Computed values

CGeSi2 (R3m, No. 160) by GGA-PBEsol => lattice constant a 3.374 Å, lattice constant c 18.09 Å, density 3.933 g/cm³, mean distance to the nearest neighbour 2.032 Å, shortest distance between two atoms 1.909 Å